{"formula": "cubic yttria", "sg": "Ia-3", "case": "Al_Y-N_O, charge +2, spin 1/2, on the Y site with 6 O at a mean 2.28 Å, about C1 symmetry, nucleus: Y with 6 O at 2.19 to 2.44 Å, 3.35 Å from the atom with the most spin", "xc": "HSE06", "remark": "the isotropic part lacks core polarization", "⁸⁹Y isotropic hyperfine coupling constant [MHz]": -5.84, "⁸⁹Y dipolar hyperfine coupling constant T (A∥ = A_iso + 2T) [MHz]": -0.83}